BaNi₃ [R3̄m], (112̄0) surface, t_film = 8.1 Å by HSE06 (remark: doubtful: the cells may be in different spin or electronic states, so their differences needn't come from the stated change) -> electronic DOS in a window of about ±0.2 eV centered on the Fermi energy 0.599 states/eV per atom
BaRh₂Ge₂ [I4/mmm], (101) surface, t_film = 3.9 Å by HISS (remark: doubtful) -> electronic DOS in a window of about ±0.2 eV centered on the Fermi energy 0.535 states/eV per atom
hexagonal close-packed Sn by r2SCAN -> electronic DOS in a window of about ±0.2 eV centered on the Fermi energy 0.491 states/eV per atom, mean Fermi speed 13.02 10⁵ m/s
Zn₇Al [I4/mmm], (100) surface, t_film = 5.8 Å by HISS (remark: doubtful) -> electronic DOS in a window of about ±0.2 eV centered on the Fermi energy 0.299 states/eV per atom